{"compound": "Nb7Ti", "space_group": "I4/mmm", "method": "PBEsol+DMFT", "largest long-lived d-shell local moment in the paramagnetic state [μB]": 0.261, "largest equal-time local magnetic moment of any d shell [μB]": 1.750, "quasiparticle mass enhancement": 1.139}
{"compound": "YZrGe", "space_group": "I4/mmm", "method": "WC", "near-Fermi-level density of states (DOS, window half-width ≈ 0.2 eV) [states/eV per atom]": 1.139}